GaAs, interstitial Ti, charge +2, spin 1, about C3v symmetry, nucleus: As with 4 Ga at 2.38 to 2.47 Å, 5.05 Å from the atom with the most spin, mean of 3 alike
functional: HSE06 hybrid DFT
arsenic-75 quadrupolar coupling constant CQ: 53.0 MHz
quadrupole asymmetry parameter: 0.02
atomic spin population (Voronoi partitioning): -0.001 electrons
s contribution to the site's PAW-sphere spin magnetisation: 0.001 electrons
integrated p spin density inside the atomic PAW sphere: -0.001 electrons